Calculated properties

Nb2Ta2SSe7, nanosheet / DFT-r2SCAN / electronic density of states near the Fermi level (within about 0.2 eV) 0.538 states/eV per atom
TiCrCN (P4/mmm, no. 123), -3% [100] uniaxial strain, lateral dimensions fixed / DFT-PBEsol (remark: not the ground state) / electronic density of states near the Fermi level (within about 0.2 eV) 0.694 states/eV per atom / mean carrier speed at the Fermi energy 3.176 10⁵ m/s / spin polarisation near the Fermi level 48.28 % / largest atomic spin magnetic moment 1.501 μB
Ga2Ti2YSb (P4mm, no. 99), pressure: 2 GPa / DFT-PBE (remark: doubtful) / electronic density of states near the Fermi level (within about 0.2 eV) 0.694 states/eV per atom
GaNb2C MAX phase (P6_3/mmc, no. 194) / revTPSS / electronic density of states near the Fermi level (within about 0.2 eV) 0.422 states/eV per atom
SnSi3 (R-3m), on the lattice of GeSi3 / DFT (LDA) / electronic density of states near the Fermi level (within about 0.2 eV) 0.415 states/eV per atom / mean carrier speed at the Fermi energy 9.050 10⁵ m/s
Pd3Pt2Mn5 (P2/m, no. 10), +3.6% equibiaxial strain in (010) / DFT-r2SCAN / electronic density of states near the Fermi level (within about 0.2 eV) 0.316 states/eV per atom / spin polarisation near the Fermi level -16.67 % / largest atomic spin magnetic moment 4.183 μB
AlKTe2 (Amm2, no. 38) / AM05 / electronic density of states near the Fermi level (within about 0.2 eV) 0.428 states/eV per atom / mean carrier speed at the Fermi energy 5.961 10⁵ m/s
InNbS4 (P-6m2), +0.8% biaxial strain in the (0001) plane / PBE+D3(BJ) / electronic density of states near the Fermi level (within about 0.2 eV) 1.037 states/eV per atom / energy difference ΔE with respect to the unstrained lattice 1.296 meV atom⁻¹ / average in-plane stress (tensile positive) 1.021 GPa
L10 PdMn (P4/mmm) / DFT-PBE (remark: not the ground state) / electronic density of states near the Fermi level (within about 0.2 eV) 0.448 states/eV per atom / mean carrier speed at the Fermi energy 6.159 10⁵ m/s / spin polarisation near the Fermi level -38.71 % / VRH shear modulus G 50.76 GPa / Young's modulus (Voigt–Reuss–Hill average) 135.2 GPa / C11 188.8 GPa
Ru (Fm-3m) / PBEsol+SOC / electronic density of states near the Fermi level (within about 0.2 eV) 1.104 states/eV per atom / mean carrier speed at the Fermi energy 6.581 10⁵ m/s
Li2Au2Sn2Sb3As (Fmm2) / DFT-PBE / electronic density of states near the Fermi level (within about 0.2 eV) 0.195 states/eV per atom
SnTaSe4 (P-3m1, no. 164), +3% equibiaxial strain in (0001) / DFT-PBE / electronic density of states near the Fermi level (within about 0.2 eV) 0.395 states/eV per atom
NiFe2 (P-3m1, no. 164) / DFT-r2SCAN / electronic density of states near the Fermi level (within about 0.2 eV) 0.910 states/eV per atom / mean carrier speed at the Fermi energy 3.230 10⁵ m/s / spin polarisation near the Fermi level -71.04 % / largest atomic spin magnetic moment 2.851 μB / energy relative to the I4/mmm phase 73.92 meV atom⁻¹
BaMnPBi (I4/mmm), -4.5% uniaxial strain along [001] / DFT-PBE (remark: not the ground state) / electronic density of states near the Fermi level (within about 0.2 eV) 0.707 states/eV per atom / spin polarisation near the Fermi level -20.74 % / largest atomic spin magnetic moment 3.387 μB / energy difference ΔE with respect to the unstrained lattice 10.93 meV atom⁻¹ / uniaxial stress (+ tensile, − compressive) -2.609 GPa
Mo3Fe3Al2C2 (P-4m2), at 2 GPa / LAK / electronic density of states near the Fermi level (within about 0.2 eV) 0.571 states/eV per atom / spin polarisation near the Fermi level -36.87 % / largest atomic spin magnetic moment 2.661 μB
B1 NdS, -2.4% [001] uniaxial strain / PBEsol+U / electronic density of states near the Fermi level (within about 0.2 eV) 0.499 states/eV per atom / mean carrier speed at the Fermi energy 7.231 10⁵ m/s / spin polarisation near the Fermi level 22.10 % / largest atomic spin magnetic moment 2.935 μB / energy difference ΔE with respect to the unstrained lattice 10.31 meV atom⁻¹ / uniaxial stress (+ tensile, − compressive) -6.319 GPa